Formula, Space group, System, Functional, Remark, Result
Au-Cu-Sn compound AuCu3Sn4, C2/m, -, r²SCAN, -, DOS near EF (about ±0.2 eV) 0.305 states/eV per atom
Cr-Ag compound CrAg2, I4/mmm, -, PBEsol+DMFT, -, max. long-lived d moment (PM state) 4.497 μ_B; largest instantaneous d-shell moment m_inst 4.558 μ_B
C4H12CuN2O4, P21/c, external pressure of 0.5 GPa, mTASK, "doubtful: the run may have ended in a false, metastable or unconverged electronic or spin state", magnetic moment 0.04 μB per atom
SrPd4O8 (strontium palladium oxide), R-3m, ε_biax = +3% in the (0001) plane, BEEF-vdW, -, calculated E_gap 0.00 eV
W-Ag-Zn compound WAg5Zn4, P4/mmm, -, GGA-PBEsol, -, volume 15.3 Å³ per atom
La2Co2SiGeP2, P21/m, spins alternating (010) planes, HISS, -, DOS near EF (about ±0.4 eV) 0.321 states/eV per atom; maximum atom-resolved spin moment 1.765 μ_B
PtTe (platinum telluride), P63/mmc, -, GGA-PBEsol, -, enthalpy of formation -0.22 eV atom⁻¹
Zn4SiGe3O12, Cm, ε_biax = +2% in the (010) plane, GGA-PBEsol, -, strain energy 2.560 meV per atom; direction-averaged in-plane stress σip (positive for tension) 1.661 GPa